First-principles data

With rVV10, we obtain for InTaOBr$_4$ (C2, #5) a mean spacing of the layers of 6.253 Å.
With r2SCAN+D3(BJ), we obtain for TaPt$_2$S$_3$Se$_3$ (Cm, #8) a mean spacing of the layers of 5.726 Å.